monoclinic RhZrTe₄ [P2₁/m] by r2SCAN+rVV10 -> volume per atom 28.0 Å³ per atom
monoclinic Y₂Sc₂ZrP₃ [P2₁/m] by r²SCAN -> volume per atom 20.2 Å³ per atom